First-principles data

NbS<sub>2</sub>Cl<sub>2</sub> (C2/m) | r2SCAN+rVV10 shifted to the HSE06 gap | calculated onset above band gap 0.48 eV | onset of direct absorption at 10 per μm 3.67 eV | direct absorption at 589 nm 0.00 per μm | efficiency of an ideal solar cell 0.5 μm thick by direct absorption 8.1 %
NiV<sub>3</sub>O<sub>8</sub> (P1) | r2SCAN+U shifted to the HSE06 gap | calculated onset above band gap 0.29 eV | onset of direct absorption at 10 per μm 2.56 eV | direct absorption at 589 nm 0.00 per μm | efficiency of an ideal solar cell 0.5 μm thick by direct absorption 13.2 %